{"compound": "Mg3WO6", "space_group": "P21/c", "system": "V substituting for W, 1 in 4", "method": "DFT (PBEsol)", "total spin magnetic moment of the cell [Bohr magnetons]": 0.908, "maximum site-projected spin moment [Bohr magnetons]": 0.170}
{"compound": "LiBH₄", "space_group": "Ama2, No. 40", "system": "Ge substitutional on B, site fraction 1/8", "method": "DFT (PBEsol)", "total spin magnetic moment of the cell [Bohr magnetons]": 1, "maximum site-projected spin moment [Bohr magnetons]": 0.167}
{"compound": "In₅GaTeSe₅", "space_group": "P3m1, No. 156", "system": "Cd substitutional on Ga, site fraction 1/4", "method": "PBEsol+D3(BJ)", "remark": "doubtful: the moment doesn't fit the electron count, so bands are partly filled on this k-mesh", "total spin magnetic moment of the cell [Bohr magnetons]": 0.684, "maximum site-projected spin moment [Bohr magnetons]": 0.044}
{"compound": "K₂FeGeTe₄", "space_group": "I4̄2m, No. 121", "system": "Sb substitutional on Fe, site fraction 1/4", "method": "MS-PBEl", "total spin magnetic moment of the cell [Bohr magnetons]": 11, "maximum site-projected spin moment [Bohr magnetons]": 3.323}